DFT results

dielectric-dependent PBE0 predicts that the amorphous Lu₀.₆B₀.₄O₁.₅/gallium nitride insulator-semiconductor interface (remark: a learned potential made the glass) has a calculated Eg (insulator) of 6.790 eV. dielectric-dependent PBE0 predicts that the amorphous Ge₀.₉Ta₀.₁O₁.₇₆N₀.₂/gallium nitride insulator-semiconductor interface (remark: a learned potential made the glass) has a calculated Eg (insulator) of 5.756 eV. dielectric-dependent PBE0 predicts that the amorphous Zr₀.₉Ga₀.₁O₁.₉₅/gallium nitride insulator-semiconductor interface (remark: a learned potential made the glass) has a calculated Eg (insulator) of 5.646 eV. dielectric-dependent PBE0 predicts that the amorphous Sr₀.₆Si₀.₄O₁.₄/silicon insulator-semiconductor interface (remark: a learned potential made the glass; this method failed its lab check) has a calculated Eg (insulator) of 6.369 eV. dielectric-dependent PBE0 gives the amorphous ZrO₁.₄₅N₀.₃₆/SiGe insulator-semiconductor interface (remark: a learned potential made the glass; this method failed its lab check) a calculated Eg (insulator) of 4.139 eV. dielectric-dependent PBE0 gives the amorphous Si₀.₆Ta₀.₄O₁.₆N₀.₄/single-layer molybdenum ditelluride insulator-semiconductor interface (remark: a learned potential made the glass; this method failed its lab check) a calculated Eg (insulator) of 5.468 eV. dielectric-dependent PBE0 gives the amorphous LaO₁.₂₉N₀.₁₄/4H-SiC insulator-semiconductor interface (remark: a learned potential made the glass) a calculated Eg (insulator) of 3.917 eV. dielectric-dependent PBE0 gives the amorphous Ga₀.₉La₀.₁O₁.₅/4H-SiC insulator-semiconductor interface (remark: a learned potential made the glass) a calculated Eg (insulator) of 4.922 eV. dielectric-dependent PBE0 gives amorphous Tm0.8Al0.2O1.09N0.27 on GaN (remark: a learned potential made the glass; 4f levels left out) a calculated Eg (insulator) of 4.286 eV. dielectric-dependent PBE0 predicts that the amorphous Sr₀.₆Si₀.₄O₁.₀₂N₀.₂₅/gallium nitride insulator-semiconductor interface (remark: a learned potential made the glass) has a calculated Eg (insulator) of 4.818 eV. dielectric-dependent PBE0 predicts that the amorphous YO₁.₂₉N₀.₁₄/4H-SiC insulator-semiconductor interface (remark: a learned potential made the glass) has a calculated Eg (insulator) of 4.306 eV. dielectric-dependent PBE0 gives the amorphous TiₓZr₁₋ₓO₂ (x = 0.9)/gallium phosphide insulator-semiconductor interface (remark: a learned potential made the glass; this method failed its lab check) a calculated Eg (insulator) of 4.836 eV. dielectric-dependent PBE0 predicts that the amorphous Ga₀.₆Si₀.₄O₁.₄₆N₀.₁₆/4H-SiC insulator-semiconductor interface (remark: a learned potential made the glass) has a calculated Eg (insulator) of 5.711 eV. dielectric-dependent PBE0 gives the amorphous Y₀.₇Pr₀.₃O₁.₅/single-layer molybdenum disulfide insulator-semiconductor interface (remark: a learned potential made the glass; this method failed its lab check; 4f levels left out) a calculated Eg (insulator) of 5.446 eV. dielectric-dependent PBE0 predicts that the amorphous Ba₀.₆Ti₀.₄O₁.₄/4H-SiC insulator-semiconductor interface (remark: a learned potential made the glass) has a calculated Eg (insulator) of 5.629 eV. dielectric-dependent PBE0 gives the amorphous Mg₀.₇P₀.₃O₁.₄₅/gallium nitride insulator-semiconductor interface (remark: a learned potential made the glass) a calculated Eg (insulator) of 7.620 eV. dielectric-dependent PBE0 predicts that the amorphous Al₂Ba₂O₅/germanium insulator-semiconductor interface (remark: a learned potential made the glass; this method failed its lab check) has a calculated Eg (insulator) of 5.554 eV. dielectric-dependent PBE0 gives amorphous Be2Nd2O5 on GaN (remark: a learned potential made the glass; 4f levels left out) a calculated Eg (insulator) of 5.863 eV. dielectric-dependent PBE0 predicts that the amorphous Ge₀.₉Sm₀.₁O₁.₉₅/gallium nitride insulator-semiconductor interface (remark: a learned potential made the glass; 4f levels left out) has a calculated Eg (insulator) of 6.285 eV. dielectric-dependent PBE0 predicts that the amorphous Zr₀.₉Dy₀.₁O₁.₉₅/gallium nitride insulator-semiconductor interface (remark: a learned potential made the glass; 4f levels left out) has a calculated Eg (insulator) of 5.498 eV. dielectric-dependent PBE0 gives the amorphous TiₓZr₁₋ₓO₂ (x = 0.8)/gallium arsenide insulator-semiconductor interface (remark: a learned potential made the glass; this method failed its lab check) a calculated Eg (insulator) of 4.780 eV. dielectric-dependent PBE0 predicts that the amorphous Ba₀.₉Hf₀.₁O₁.₁/InAlAs₂ insulator-semiconductor interface (remark: a learned potential made the glass; this method failed its lab check) has a calculated Eg (insulator) of 4.102 eV. dielectric-dependent PBE0 gives the amorphous BeSiO₃/SiGe insulator-semiconductor interface (remark: a learned potential made the glass; this method failed its lab check) a calculated Eg (insulator) of 8.983 eV. dielectric-dependent PBE0 gives the amorphous Hf₀.₇Ga₀.₃O₁.₈₅/gallium nitride insulator-semiconductor interface (remark: a learned potential made the glass) a calculated Eg (insulator) of 5.968 eV.